[r²SCAN] α-alumina (R-3c, #167), Cl substituting for O paired with N substituting for O, charge +2, atom: Al with 3 O at 1.73 to 1.77 Å, 1 N at 2.11 Å and 1 Cl at 2.14 Å, 2.1 Å from the defect: Al Bader charge q (ground state) = 2.47 e, Δq_Bader(Al) relative to the pristine bulk = -0.04 e